Crystal, Symmetry, Theory, Result
monoclinic La4AuSn, #11, DFT-r2SCAN, average Bader charge of La 0.95 e; average Bader charge of Au -1.95 e; average Bader charge of Sn -1.86 e
monoclinic NiPd3Zn, #15, DFT-r2SCAN, average Bader charge of Ni 0.29 e; average Bader charge of Pd -0.27 e; average Bader charge of Zn 0.53 e
tetragonal ZrTi4, #87, DFT-r2SCAN, average Bader charge of Zr -0.32 e; average Bader charge of Ti 0.13 e
Li4Y3PaSe8, R-3m, DFT-r2SCAN, average Bader charge of Li 0.91 e; average Bader charge of Y 1.92 e; average Bader charge of Pa 1.98 e; average Bader charge of Se -1.42 e
tetragonal Sc6RhAg, #139, DFT-r2SCAN, average Bader charge of Sc 0.70 e
rhombohedral SrLa2Co, #160, DFT-r2SCAN, average Bader charge of La 0.69 e; average Bader charge of Co -1.58 e
rhombohedral Rb4Ce3PuTe8, #166, r2SCAN+rVV10, average Bader charge of Rb 0.78 e; average Bader charge of Ce 1.72 e; average Bader charge of Pu 1.64 e; average Bader charge of Te -1.24 e
cubic CoFeCr4S8, #216, DFT-r2SCAN, average Bader charge of Co 0.95 e; average Bader charge of Fe 1.11 e; average Bader charge of Cr 1.42 e; average Bader charge of S -0.97 e
monoclinic Ce2OBr3, #12, r2SCAN+rVV10, average Bader charge of Ce 1.75 e; average Bader charge of O -1.38 e; average Bader charge of Br -0.71 e
tetragonal CoNiPd6, #123, DFT-r2SCAN, average Bader charge of Co 0.60 e; average Bader charge of Ni 0.36 e; average Bader charge of Pd -0.16 e
monoclinic TlCuPuSe2S, #11, r2SCAN+rVV10, average Bader charge of Tl 0.62 e; average Bader charge of Cu 0.38 e; average Bader charge of Pu 1.82 e; average Bader charge of Se -0.86 e; average Bader charge of S -1.11 e
triclinic Ag3MnBr2Cl6, #2, r2SCAN+U+rVV10, average Bader charge of Ag 0.73 e; average Bader charge of Mn 1.59 e; average Bader charge of Br -0.31 e; average Bader charge of Cl -0.52 e
Pu2(CN2)N2, P-3m1, DFT-r2SCAN, average Bader charge of Pu 2.17 e; average Bader charge of C 1.73 e; average Bader charge of N -1.52 e
triclinic C7H8AuBrN2, #2, r2SCAN+rVV10, average Bader charge of H 0.09 e
orthorhombic PaCl3, #63, r2SCAN+rVV10, average Bader charge of Pa 2.11 e; average Bader charge of Cl -0.70 e
monoclinic Tl2UPu2Se6, #12, r2SCAN+rVV10, average Bader charge of Tl 0.58 e; average Bader charge of U 1.97 e; average Bader charge of Pu 1.72 e; average Bader charge of Se -1.09 e
tetragonal Mo2CuAl5, #123, DFT-r2SCAN, average Bader charge of Mo -2.43 e; average Bader charge of Al 1.11 e
triclinic C15H10Br2O, #2, r2SCAN+rVV10, average Bader charge of H 0.13 e
trigonal FeNpI6, #162, r2SCAN+U+rVV10, average Bader charge of Fe 1.03 e; average Bader charge of Np 1.88 e; average Bader charge of I -0.48 e
orthorhombic CoPt5, #65, DFT-r2SCAN, average Bader charge of Co 0.80 e; average Bader charge of Pt -0.16 e
triclinic PuSnBr5, #2, r2SCAN+rVV10, average Bader charge of Pu 1.92 e; average Bader charge of Sn 1.18 e; average Bader charge of Br -0.62 e
triclinic C38H32Cl4Si2, #2, r2SCAN+rVV10, average Bader charge of C -0.15 e; average Bader charge of H 0.03 e
tetragonal Y2ScPd, #123, DFT-r2SCAN, average Bader charge of Sc -0.25 e
tetragonal Ni4Pd5, #139, DFT-r2SCAN, average Bader charge of Ni 0.24 e; average Bader charge of Pd -0.19 e